When e + SiHBrI → H + SiBrI+ + 2e (dissociative ionization, gas phase) is calculated with r2SCAN-D4//ωB97X-D3(BJ) (remark: not checked against measurements), the thermochemical threshold energy at 0 K is 10.96 eV.
When H2S on amorphous Si2N2O with NH2, OH and NH surface densities of 1.7, 3.4 and 3.4 nm⁻² (coverage 0.85 per nm², intact) is calculated with r2SCAN+rVV10 (remark: one small patch, and a learned potential made the glass; the surface is metastable, as it has a lower form), the net Bader charge on the adsorbate is 0.00 e and the vacuum level shift on adsorption is 0.25 eV.
When the second activated complex formed as water breaks the Si–N bond of Si(NHSiH3)(NH2)2-NH2 (a cluster mimicking silicon nitride) with the help of H3PO4 in an aqueous medium (3 further explicit waters, etchant at 1 mol/L, associative path; at this point: 2 H transfers) is calculated with ωB97M-V/SMD//B3LYP-D4, the Si-N Wiberg bond order (bond to the leaving group) is 0.72, the intrinsic atomic orbital charge on the central Si is 1.72 e and the intrinsic atomic orbital charge on the leaving N is -0.98 e.
We ran HSE06 on r2SCAN geometries on Ge (Fd-3m) doped with 0.781 at.% substitutional Sb (3.4×10²⁰ cm⁻³) (periodic array of neutral dopants, at the undoped r2SCAN lattice, no spin-orbit coupling, conduction band edge taken at L) (remark: this method missed its lab check; the sampled k-points may miss some valleys) and found that its rise of the absorption edge (undoped host with as many electrons in jellium) is 0.345 eV, its optical effective mass (undoped host with as many electrons in jellium) is 0.145 m_e and its unscreened plasma energy (undoped host with as many electrons in jellium) is 1.80 eV.
We ran transition-state theory on HSE06-D3(BJ)//r2SCAN+rVV10 on benzaldehyde adsorbed on amorphous HfO2 with 6.7 OH per nm² (1.19 nm² cell) (remark: not checked against measurements; one patch of a glass that a learned potential made) and found that its Arrhenius activation energy of molecular desorption (250 °C) is 1.34 eV, its log10 of the rate constant of molecular desorption in s⁻¹ (150 °C) is 2.1, its log10 of the rate constant of molecular desorption in s⁻¹ (250 °C) is 5.1, its log10 of the rate constant of molecular desorption in s⁻¹ (350 °C) is 7.2 and its log10 of the rate constant of molecular desorption in s⁻¹ (450 °C) is 8.6.
When β-Si3N4(0001) with an OH coverage of 6.0 nm⁻² and a NH coverage of 6.0 nm⁻² (1.50 nm² cell) is calculated with r2SCAN+rVV10, the highest occupied level of the slab's upper half (relative to vacuum) is -6.83 eV and the lowest unoccupied level of the slab's upper half (relative to vacuum) is -1.44 eV.
We ran LAK on LuNiGa2 [Cmcm, No. 63] (r2SCAN structure, axes a < c < b) and found that its mean Fermi velocity is 6.11 ×10⁵ m/s.
When a Ga atom (bonded to 5 O; to 6 O without the defect; 3.62 Å from the defect) at interstitial H (charge -1; as a hydroxyl; nearest metals Ga at 2.4 Å, In at 2.5 Å, In at 2.8 Å, Ga at 2.9 Å and Ga at 3.0 Å) in amorphous oxide of In and Ga in the atomic ratio 1:2 is calculated with HSE06 on r2SCAN geometries (remark: such values missed their lab check; a learned potential made the glass; it may ionize in a larger cell; metals trap two of the electrons, and in HSE06 such forms are almost never as stable as charge +1), the quadrupole coupling C_Q of ⁷¹Ga is -31.0 MHz.